MoCl5 adsorbed on a full inhibitor layer of 1,3-diisopropylimidazol-2-ylidene (bound by IiPr → C9H15N2* + ½ H2; 1.3 per nm²) on clean W(110) surface (1.48 nm² cell) was studied in transition-state theory on rev-vdW-DF2//r2SCAN+rVV10 (remark: not checked against measurements; the inhibitors move aside, over an unknown barrier; with estimated vibrations), where its Arrhenius activation energy of molecular desorption at 400 °C equals 5.60 eV, its log10(k$_{des}$/s⁻¹) for molecular desorption at 250 °C equals -35.3, its log10(k$_{des}$/s⁻¹) for molecular desorption at 400 °C equals -23.2 and its log10(k$_{des}$/s⁻¹) for molecular desorption at 550 °C equals -15.6.
Within r2SCAN meta-GGA, an O atom (bonded to 1 In, 1 Ga and 2 Zn at 1.90 to 2.18 Å) in underdense amorphous InGaZnO$_{4}$ of density 5.53 g/cm³ (defect-free, quenched sample 7) (remark: such values missed their lab check; a learned potential made the glass; the sign means little, as η is near 1) is found to have a NQCC C_Q for ¹⁷O of 1.83 MHz and an EFG tensor asymmetry of 0.95.
Within r2SCAN meta-GGA, the Li-Li pair (Li$_\text{Ga}$–Li$_\text{Ga}$) in β-Ga$_{2}$O$_{3}$ (in its lowest form at each charge) (remark: the supercell may bias an open shell's anisotropy; not checked against measurements) is found to have a biaxial strain coefficient of the formation energy ((001) plane, tensile strain positive) in charge state -1, Fermi energy at the valence-band maximum of -216 meV/% and a formation energy change per unit tensile strain under [100] uniaxial stress, q = -1, E$_{F}$ at the valence band maximum of -152 meV/%.
Within HSE06 hybrid DFT, titanium on the nitrogen site in freestanding monolayer h-BN (remark: the same atoms are lower as another defect; the conduction band edge is a weakly bound state; such values missed their lab check) is found to have a charge-state transition level (+2/+1) under the CBM of 6.28 eV, a charge-state transition level (+1/0) under the CBM of 3.87 eV and a charge-state transition level (0/-1) under the CBM of 1.33 eV.
Within HSE06 hybrid DFT, the polar Pca2₁ phase of Hf$_{0.5}$Zr$_{0.5}$O$_{2}$ with 6.25 cat.% La and 6.25 cat.% Ta (stress-free, one quasi-random Hf14Zr14La2Ta2O64 cell) (remark: not checked against measurements) is found to have a calculated electronic band gap (counting any defect levels) of 5.31 eV.
Within B2GP-PLYP-D3(BJ)//ωB97X-D3(BJ), the gas-phase dissociation SeH(SiMe3) → SeH + SiMe3 (remark: not checked against measurements) is found to have a ΔE$_{diss}$(0 K) of 3.51 eV.
Within optB88-vdW on rev-vdW-DF2 geometries, an ordered monolayer of the carboxylic acid C12H22O2 (R-COOH → RCOO* + H*, R = undec-10-enyl, H* on a surface anion) on uncoated Cu$_{2}$O(111) substrate (3.23 molecules per nm², 1 per cell) (remark: this kind of calculation missed its lab check; such changes were mostly too negative; a non-stoichiometric surface may be more stable; protons moved, so the layer isn't quite the equation's product; includes a rearrangement of the surface) is found to have a work function change upon coating (vacuum level shift, no band bending) of -1.11 eV.
Within ωB97X-D3(BJ), gaseous SeH(SiH3)⁻ (doublet, anion of: hydrido(silyl)selenium) (remark: the ion is at best metastable) is found to have a selenium–hydrogen distance (centre to ligand) of 1.463 Å, an interatomic distance d(Se-Si) of 2.688 Å and a θ(H–Se–Si) of 93 deg.
Zr on Sc's site in ScAl7N8 in Cm (an ordered alloy, in the growth that favours it most, with chemical potentials relative to the elements of -3.32 eV for Zr and -3.33 eV for Sc) was studied in r2SCAN with HSE06 band edges (remark: the host itself is unstable; the chemical potentials are unsure; not checked against measurements), where its E$_{form}$ at the VBM (q = +1) equals -2.21 eV, its E$_{form}$ at the VBM (q = -1) equals 8.11 eV, its E$_{form}$ at the VBM (q = -2) equals 13.74 eV and its defect formation enthalpy with the Fermi energy at midgap equals 0.46 eV.
Within r2SCAN+rVV10, the etch step *NH + HF(g) → F (on 1 Ga) + *NH-H (HF splitting its H-F bond; once the site has reacted with 1 HF) on adsorbate-free GaN(10-10) (0.99 nm² cell) is found to have a calculated electronic gap of the starting thin slab model, counting surface states of 1.98 eV, a calculated band gap of the thin slab at the transition state, including surface states of 1.94 eV and a calculated E$_{gap}$ (thin slab, incl. surface states, products adsorbed) of 2.03 eV.
the first transition state in the aqueous cleavage of the Ge-O bond of Ge(OH)3-OSiH3 (a cluster model of SiGe's oxide) by water (3 further explicit waters, in pure water, associative path; at this point: Ge-O forms) was studied in B3LYP-D4/C-PCM, where its d(Ge–O) for the bond to the leaving group equals 1.770 Å, its modulus of the imaginary frequency ω$_{i}$ equals 39 cm-1, its germanium–oxygen separation along the forming bond equals 2.746 Å and its angle between the incoming and leaving groups at the reaction center equals 176 deg.
Within DLPNO-CCSD(T)/CBS//B3LYP-D4 plus ωB97M-V/SMD solvation, the aqueous cleavage of the Si-Br bond of SiH3-Br by HF (3 further explicit waters, etchant at 1 mol/L, associative path) (remark: this method missed its lab check; no saddle was found, so a constrained structure stands in for it) is found to have a ΔG$_{TS2}$ relative to the free reactants (Si-Br breaking, T = 25 °C) of 21.2 kJ/mol.